Computed values

Crystal & Symmetry & Theory & Result \\
\hline
TiS (titanium sulfide) & Pnma & DFT (r2SCAN) & mean Bader charge on titanium atoms 1.41 e; mean Bader charge on sulfur atoms -1.41 e \\
BaCuZnSi$_{2}$ (barium copper zinc silicide) & I-4m2 & DFT (r2SCAN) & EFG V$_{zz}$ (Si) 1.84 ×10²¹ V/m²; (V$_{xx}$ − V$_{yy}$)/V$_{zz}$ at the Si site 0.34 \\
LuNiSi3 & Cmmm & DFT (r2SCAN) & mean Bader charge on lutetium atoms 1.64 e; mean Bader charge on nickel atoms -1.12 e; mean Bader charge on silicon atoms -0.17 e \\
Ge$_{4}$STe$_{3}$ & P2/c & r2SCAN+rVV10 shifted to the HSE06 gap & RI (long-wavelength limit) 6.11; ε$_{inf}$ 37.3; real part of the complex refractive index at 589 nm 4.22; birefringence Δn at long wavelengths 1.590; Δn(589 nm) 0.822; E$_{onset}$ (direct absorption, α = 1/μm) 0.80 eV \\
PdTiO$_{4}$ (palladium titanium oxide) & Cmmm & DFT (r2SCAN) & K/μ 2.76; longitudinal wave velocity 7.80 km/s; shear-wave speed c$_{s}$ 3.86 km/s; average speed of sound 4.33 km/s; Debye temperature (Θ$_{D}$) 588 K; lower limit of lattice thermal conductivity 1.8 W/(m·K) \\
CsH2ClF8 & P-1 & DFT (r2SCAN) & m$_{h}$* (11° from a) 16 m_0; hole mass along an axis tilted 19° from [011] 21 m_0; hole mass along an axis tilted 12° from [01−1] 41 m_0 \\
SrCaCoO$_{4}$ (strontium calcium cobalt oxide) & P-1 & r2SCAN+U & Néel temperature 30 K; mean-field transition temperature T$_{MF}$ 61 K; paramagnetic Curie–Weiss temperature -32 K \\
AtNa & Fm-3m & r2SCAN+rVV10 & occupation n_6p per At atom 5.7; At 6p-band center vs. VBM (occupied states) -1.03 eV \\
Cs$_{3}$AcBi$_{2}$O$_{6}$ (cesium actinium bismuth oxide) & P-3m1 & r2SCAN+rVV10 & hole eff. mass (ab plane) 2.0 m_0; hole mass parallel to the c-axis 1.6 m_0 \\
Ca5ScIn6 & Immm & DFT (r2SCAN) & bulk resistivity times mean free path along the axis where the product is largest 22.1 ×10⁻¹⁶ Ω m² \\
Dy$_{2}$O$_{14}$STe$_{4}$ & P-1 & DFT (r2SCAN) & occupation n_5d per Dy atom 1.1; Dy 5d-band center vs. VBM (occupied states) -3.20 eV; occupation n_5s per Te atom 1.4; Te 5s-band center vs. VBM (occupied states) -7.86 eV; occupation n_5p per Te atom 1.9; Te 5p-band center vs. VBM (occupied states) -4.05 eV \\
Ba$_{2}$Mg$_{3}$In$_{4}$Ga intermetallic & P-4m2 & DFT (r2SCAN) & spectral width of the hyperbolic regime 0.00 eV; mean interband ε″ (800–2500 nm) 26 \\
F$_{5}$K$_{3}$O$_{2}$U & I4$_{1}$/a & r2SCAN+SOC & valence-band spin splitting 0.00 meV; VB spin-splitting coefficient α 0.00 eV Å; SOC-induced conduction-band spin splitting 0.00 meV; conduction-band spin-splitting coefficient α 0.00 eV Å \\
GeSbY & Cmcm & DFT (r2SCAN) & ħω_p 5.12 eV; rms Fermi velocity ⟨v_F²⟩^(1/2) 9.79 ×10⁵ m/s; ρ·λ 20.3 ×10⁻¹⁶ Ω m²; minimum plasma frequency 2.11 eV; maximum plasma energy ħω_p 6.50 eV; ρλ product along the best axis 14.1 ×10⁻¹⁶ Ω m² \\
Ta5VMn4 & P4/mmm & DFT (r2SCAN) & mean Bader atomic volume of tantalum 15.4 Å^3; mean Bader atomic volume of vanadium 12.2 Å^3; mean Bader atomic volume of manganese 13.9 Å^3 \\
La2Mo2O7 & Pnnm & r2SCAN+U & mean Bader atomic volume of lanthanum 18.2 Å^3; mean Bader atomic volume of molybdenum 10.2 Å^3; mean Bader atomic volume of oxygen 12.9 Å^3 \\
YMo$_{2}$Fe$_{2}$ intermetallic & I4/mmm & DFT (r2SCAN) & EFG V$_{zz}$ (Y) 0.46 ×10²¹ V/m²; (V$_{xx}$ − V$_{yy}$)/V$_{zz}$ at the Y site 0.00; EFG V$_{zz}$ (Mo) 7.66 ×10²¹ V/m²; (V$_{xx}$ − V$_{yy}$)/V$_{zz}$ at the Mo site 0.00; absolute value of the nuclear quadrupole coupling constant of molybdenum 4.07 MHz; highest-frequency Mo NQR line 1.22 MHz \\
Ba$_{2}$Fe$_{2}$NP$_{2}$ & C2/m & DFT (r2SCAN) & band gap pressure coefficient -47.2 meV/GPa; calculated band-gap deformation potential dE_g/d ln V 2.76 eV; calculated dE_g^dir/d ln V 1.90 eV; logarithmic volume derivative of the magnetic moment 0.54; bulk modulus (K) 58.4 GPa \\
Mg$_{5}$Ag$_{4}$Ge (magnesium silver germanide) & P4/mmm & DFT (r2SCAN) & optical absorption per unit volume of a small spherical particle in water between 400 and 700 nm 13 μm²/μm³; optical absorption per unit volume of a small spherical particle in water between 700 and 1350 nm 2.0 μm²/μm³ \\
CsZn4(BO3)3 & P2/c & DFT (r2SCAN) & density of states effective mass for electrons 0.46 m_0; effective density of states in the conduction band at room temperature 7.9e+18 per cm³; energy of the next conduction band above the lowest one 0.85 eV; valence-band hole effective mass 4.3 m_0; m*$_{DOS}$,h 7.0 m_0; N$_{V}$ (300 K) 4.7e+20 per cm³ \\
Ti3Ni4Ga2 & P-3m1 & DFT (r2SCAN) & imaginary part of the interband dielectric function at 3 eV 20; imaginary part of the interband dielectric function at 5 eV 9.1 \\
Mg$_{3}$Bi intermetallic & P6$_{3}$/mmc & DFT (r2SCAN) & bulk resistivity times mean free path along the axis where the product is largest 16.1 ×10⁻¹⁶ Ω m² \\
ScMgZn$_{2}$ intermetallic & Fm-3m & DFT (r2SCAN) & ΔH$_{f}$ -0.33 eV per atom \\
Mn$_{3}$O$_{16}$P$_{4}$Sb & Pm & r2SCAN+U shifted to the HSE06 gap & RI (long-wavelength limit) 1.87; ε$_{inf}$ 3.50; real part of the complex refractive index at 589 nm 1.91; birefringence Δn at long wavelengths 0.129; Δn(589 nm) 0.366; E$_{onset}$ (direct absorption, α = 1/μm) 1.41 eV \\